[EAM (force field)] Ni3Fe4Cu (Cmmm): atomic volume = 12 Å^3/atom
[r2SCAN] ordered GeS0.5Te0.5 (P21/m): atomic volume = 25 Å^3/atom
[HSE06+D3] Zr2S3OI4 (P1): atomic volume = 31 Å^3/atom
[HISS] Pd3PtSi4 (Pm): atomic volume = 15 Å^3/atom
[r2SCAN] La5AgPb3 (P63/mcm): atomic volume = 33 Å^3/atom
[r2SCAN] Ta3Nb5Pb (Imm2): atomic volume = 19 Å^3/atom
[EAM (force field)] TaAu5 (P-62m): atomic volume = 17 Å^3/atom
[r2SCAN] Ba3As2Bi (P-62m): atomic volume = 40 Å^3/atom